Computed values

r²SCAN+rVV10 shifted to the HSE06 gap predicts that anti-CdCl2-type Cs$_2$O (R$\bar{3}$m, no. 166) has a static refractive index n(0) of 2.01, an electronic contribution to the dielectric constant of 4.05, a n(589 nm) of 2.15, a long-wavelength birefringence of 0.006, a 589 nm birefringence of 0.014 and a direct absorption onset at α = 1 μm⁻¹ of 2.94 eV.
r²SCAN+rVV10 shifted to the HSE06 gap predicts that C15H9Br2NO3 (P-1) has a static refractive index n(0) of 1.91, an electronic contribution to the dielectric constant of 3.65, a n(589 nm) of 2.08, a long-wavelength birefringence of 0.452, a 589 nm birefringence of 0.693 and a direct absorption onset at α = 1 μm⁻¹ of 2.54 eV.
r²SCAN+rVV10 shifted to the HSE06 gap predicts that tetragonal Ba$_2$IBrF$_2$ (P4mm, no. 99) has a static refractive index n(0) of 1.83, an electronic contribution to the dielectric constant of 3.36, a n(589 nm) of 1.87, a long-wavelength birefringence of 0.020, a 589 nm birefringence of 0.021 and an Abbe coefficient of 36.
r²SCAN shifted to the HSE06 gap predicts that Ca3Al2N4 (C2/c) has a static refractive index n(0) of 2.17, an electronic contribution to the dielectric constant of 4.69, a n(589 nm) of 2.24, a long-wavelength birefringence of 0.040, a 589 nm birefringence of 0.046 and an Abbe coefficient of 22.
r²SCAN shifted to the HSE06 gap predicts that tetragonal Cu$_2$CmO$_4$ (I4$_1$/a, no. 88) has a static refractive index n(0) of 2.73, an electronic contribution to the dielectric constant of 7.43, a n(589 nm) of 3.49, a long-wavelength birefringence of 0.669, a 589 nm birefringence of 1.177 and a direct absorption onset at α = 1 μm⁻¹ of 1.81 eV.
r²SCAN shifted to the HSE06 gap gives orthorhombic Cs$_2$RbCdF$_5$ (Immm, no. 71) a static refractive index n(0) of 1.51, an electronic contribution to the dielectric constant of 2.27, a n(589 nm) of 1.52, a long-wavelength birefringence of 0.008, a 589 nm birefringence of 0.008 and an Abbe coefficient of 74.
As measured, Ba3(BO3)2 (phase not stated) has a refractive index of 1.756 (at 589 nm, least principal value). r²SCAN shifted to the HSE06 gap predicts that rhombohedral Ba$_3$(BO$_3$)$_2$ (R$\bar{3}$c, no. 167) has a static refractive index n(0) of 1.74, an electronic contribution to the dielectric constant of 3.03, a n(589 nm) of 1.76, a long-wavelength birefringence of 0.097, a 589 nm birefringence of 0.102 and an Abbe coefficient of 54.
r²SCAN+rVV10 shifted to the HSE06 gap gives monoclinic Sr$_6$Bi$_2$SbN (P2$_1$/c, no. 14) a static refractive index n(0) of 3.02, an electronic contribution to the dielectric constant of 9.13, a n(589 nm) of 3.92, a long-wavelength birefringence of 0.096, a 589 nm birefringence of 0.141 and a direct absorption onset at α = 1 μm⁻¹ of 1.08 eV.
r²SCAN shifted to the HSE06 gap gives monoclinic Li$_3$NbO$_4$ (P2/c, no. 13) a static refractive index n(0) of 1.98, an electronic contribution to the dielectric constant of 3.92, a n(589 nm) of 2.02, a long-wavelength birefringence of 0.058, a 589 nm birefringence of 0.063 and an Abbe coefficient of 34.
r²SCAN+U shifted to the HSE06 gap predicts that LiCrGe$_2$O$_6$ pyroxene has a static refractive index n(0) of 1.83, an electronic contribution to the dielectric constant of 3.36, a n(589 nm) of 1.86, a long-wavelength birefringence of 0.017, a 589 nm birefringence of 0.019 and an Abbe coefficient of 43.
r²SCAN shifted to the HSE06 gap gives tetragonal CaBeCl$_4$ (I4$_1$/amd, no. 141) a static refractive index n(0) of 1.70, an electronic contribution to the dielectric constant of 2.89, a n(589 nm) of 1.72, a long-wavelength birefringence of 0.032, a 589 nm birefringence of 0.033 and an Abbe coefficient of 50.
r²SCAN shifted to the HSE06 gap predicts that AlNb3(PO4)6 (R3) has a static refractive index n(0) of 1.77, an electronic contribution to the dielectric constant of 3.14, a n(589 nm) of 1.81, a long-wavelength birefringence of 0.016, a 589 nm birefringence of 0.019 and an Abbe coefficient of 25.
r²SCAN shifted to the HSE06 gap gives tetragonal GaTiVO$_6$ (P4$_2$nm, no. 102) a static refractive index n(0) of 2.58, an electronic contribution to the dielectric constant of 6.67, a n(589 nm) of 2.81, a long-wavelength birefringence of 0.111, a 589 nm birefringence of 0.096 and a direct absorption onset at α = 1 μm⁻¹ of 2.88 eV.
r²SCAN shifted to the HSE06 gap predicts that triclinic Bi$_9$Si$_6$O$_{26}$ (P1, no. 1) has a static refractive index n(0) of 2.06, an electronic contribution to the dielectric constant of 4.26, a n(589 nm) of 2.25, a long-wavelength birefringence of 0.148, a 589 nm birefringence of 0.357 and a direct absorption onset at α = 1 μm⁻¹ of 2.04 eV.
r²SCAN+rVV10 shifted to the HSE06 gap gives triclinic C$_{24}$H$_{20}$N$_4$O$_4$ (P$\bar{1}$, no. 2) a static refractive index n(0) of 1.86, an electronic contribution to the dielectric constant of 3.46, a n(589 nm) of 1.95, a long-wavelength birefringence of 0.547, a 589 nm birefringence of 0.670 and an Abbe coefficient of 11.
r²SCAN shifted to the HSE06 gap gives tetragonal BaCaZr$_2$O$_6$ (P4/mmm, no. 123) a static refractive index n(0) of 2.00, an electronic contribution to the dielectric constant of 4.01, a n(589 nm) of 2.04, a long-wavelength birefringence of 0.002, a 589 nm birefringence of 0.002 and an Abbe coefficient of 36.